Computed values

| Crystal | Space group | Case | Functional | Remark | Result |
|---|---|---|---|---|---|
| cubic Nb$_{3}$V(110) slab | Fm$\bar{3}$m | t$_{film}$ = 4.5 Å | DFT (PBEsol) | - | electronic DOS in a window of about ±0.2 eV centered on the Fermi energy 1.463 states/eV per atom |
| orthorhombic ZrTa$_{5}$Mo$_{6}$ | Immm | - | BLYP | doubtful: it includes the strain energy of another functional's geometry | E$_{f}$ -0.13 eV/atom |
| trigonal MnPbTeO$_{6}$(11$\bar{2}$0) slab | P312 | t$_{film}$ = 7.7 Å | HISS | not the ground state | conduction band minimum below the vacuum level 4.93 eV |
| monoclinic Ti$_{3}$SnO$_{8}$ | P2 | - | r2SCAN meta-GGA | - | ΔE$_{mix}$ vs. Pbcn TiO$_{2}$ and Pbcn SnO$_{2}$ 13.02 meV per atom |
| tetragonal Sr$_{2}$MgAg$_{3}$Bi$_{4}$ | P$\bar{4}$m2 | neutral missing Ag atom (4-fold site), 30-site supercell | DFT (PBEsol) | - | electronic DOS in a window of about ±0.4 eV centered on the Fermi energy 0.186 states/eV per atom |
| NiIn3 | P42/mnm | - | DFT (PBEsol) | - | length of lattice vector a 6.763 Å; lattice parameter c 7.227 Å; mass per unit volume 8.100 g/cm3; nearest-neighbor distance averaged over all atoms 2.609 Å; shortest interatomic distance 2.583 Å |
| La$_{3}$ZnN | - | (11$\bar{2}$0) slab, ~11 Å thick, indexed on the ordered crystal's axes, outermost La replaced by Lu | DFT (PBEsol) | - | E$_{vac}$ − E$_{F}$ 2.67 eV |
| tetragonal dizirconium silicide (Zr$_{2}$Si) | I4/mcm | vanadium incorporated on the Zr sublattice, substitution level 1/16 | HSE06 hybrid DFT | doubtful: it includes the strain energy of another functional's geometry | energy of substitution 1.26 eV |
| W3Mo | Fm-3m | Ta substituting for W (next to 8 W), 1 in 24 | r2SCAN+SOC | doubtful | electronic DOS in a window of about ±0.4 eV centered on the Fermi energy 0.465 states/eV per atom |
| NiAlP | F-43m | - | MACE-MPA-0 (machine-learned potential) | - | E$_{f}$ -0.51 eV/atom |
| monoclinic Ag$_{7}$CuAu | Cm | - | r2SCAN+SOC | - | electronic DOS in a window of about ±0.4 eV centered on the Fermi energy 0.255 states/eV per atom; ΔE$_{mix}$ vs. C2/m Ag$_{7}$Cu$_{2}$ and C2/m Ag$_{7}$Au$_{2}$ -0.855 meV per atom |
| Ba2MgP2 | Cmc21 | neutral Ba vacancy (9-fold site), 30-atom cell | HSE06 hybrid DFT | doubtful: the moment doesn't fit the electron count, so bands are partly filled on this k-mesh | calculated max. energy gap near E$_{F}$ 1.313 eV; calculated gap between the highest occupied and lowest unoccupied levels 0.000 eV; total magnetization of the cell 1 μ_B; largest atomic spin magnetic moment 0.283 μ_B |
| tetragonal Fe$_{13}$Co$_{2}$Ni | P4/mmm | - | r2SCAN+rVV10 | - | electronic DOS in a window of about ±0.4 eV centered on the Fermi energy 0.479 states/eV per atom; DOS spin polarization near E$_{F}$ -44.15 %; largest atomic spin magnetic moment 2.886 μ_B |
| Y2Ir3Ga | R-3m | Ge substituting for Ga, 1 in 4 | r2SCAN meta-GGA | - | length of lattice vector a 5.545 Å; lattice parameter c 12.05 Å; average of the 6 shortest interatomic distances from the doping site 2.557 Å; per-atom volume change ΔV/V$_{0}$ -0.088 % |
| trigonal TiAlN$_{2}$ | P3m1 | - | DFT (PBEsol) | - | atomic volume 11.3 Å³ per atom |
| UH2O4 | Cmce | neutral U vacancy, 56-atom cell, from the pure elements | r2SCAN meta-GGA | - | E$_{f}$ 16.50 eV |
| Y6PAs5 | C2/m | neutral As vacancy (site 2 of 3), 36-atom cell, from the pure elements | DFT (PBEsol) | - | E$_{f}$ 3.25 eV |
| tetragonal Cs$_{4}$RuO$_{4}$ | I4/m | - | MACE-MPA-0 (machine-learned potential) | not the ground state | C$_{44}$ 2.97 GPa; Poisson's ratio (Voigt–Reuss–Hill average) 0.354; longitudinal acoustic velocity (polycrystalline average) 2.394 km/s; transverse acoustic velocity v$_{T}$ in polycrystalline form 1.137 km/s; elastic Debye temperature θ$_{D}$ 129.7 K |
| MgZrZn$_{2}$ | - | (110) slab, approximately 12 Å thick, with Hf on the outermost Mg sites | HSE12s | - | calculated E$_{g}$ 0.00 eV |
| hexagonal Ta$_{4}$SnC$_{2}$As(11$\bar{2}$0) slab | P$\bar{6}$m2 | t$_{film}$ = 8.1 Å | rev-vdW-DF2 | doubtful: it includes the strain energy of another functional's geometry | specific surface energy 2.45 J m-2 |
| tetragonal TiTaWAl | P4mm | - | r2SCAN meta-GGA | - | electronic DOS in a window of about ±0.2 eV centered on the Fermi energy 0.531 states/eV per atom; mean Fermi velocity ⟨v$_{F}$⟩ 3.121 10⁵ m/s |
| rhombohedral La$_{2}$IrAg | R$\bar{3}$m | - | r2SCAN+SOC | - | atomic volume 29.0 Å³ per atom |
| orthorhombic ScCoH$_{3}$(100) slab | Cmcm | t$_{film}$ = 5.2 Å | DFT (PBEsol) | - | E$_{vac}$ − E$_{F}$ 3.49 eV |
| hexagonal CuCoAl | P$\bar{6}$2m | - | DFT-LDA | - | electronic DOS in a window of about ±0.4 eV centered on the Fermi energy 0.750 states/eV per atom; DOS spin polarization near E$_{F}$ -29.02 %; largest atomic spin magnetic moment 0.825 μ_B |
| RhPd7 | Fm-3m | Pt substituting for Rh, 1 in 4 | r2SCAN meta-GGA | - | electronic DOS in a window of about ±0.4 eV centered on the Fermi energy 1.603 states/eV per atom |
| tetragonal Ti$_{5}$Pd(110) slab | P4/mmm | t$_{film}$ = 6.1 Å | DFT (PBEsol) | - | electronic DOS in a window of about ±0.2 eV centered on the Fermi energy 1.430 states/eV per atom |
| Pd6CuGa5 | P2/m | (001) surface, 18.4 Å film | HSE06 hybrid DFT | doubtful: it includes the strain energy of another functional's geometry | specific surface energy 0.99 J m-2 |
| WIr3 | Pm-3m | neutral O interstitial, 32-atom cell, W-rich | r2SCAN+rVV10 | doubtful: it includes the strain energy of another functional's geometry | E$_{f}$ 2.05 eV |
| monoclinic Hf$_{2}$Sn$_{2}$PtSe$_{10}$ | Cm | isolated sheet, thickness of 2 layers | r2SCAN meta-GGA | - | conduction band minimum below the vacuum level 4.91 eV |
| infinite-layer CaCuO$_{2}$ | - | Nb incorporated on the Cu sublattice, substitution level 1/8 | DFT (PBEsol) | - | energy of substitution -3.33 eV |
| LaIrZn | P-6m2 | (11-20) surface, 8.6 Å film | HSEsol | - | E$_{vac}$ − E$_{F}$ 3.27 eV |
| enargite-type Cu$_{3}$SbS$_{4}$ | - | - | WC | - | electronic DOS in a window of about ±0.4 eV centered on the Fermi energy 0.288 states/eV per atom |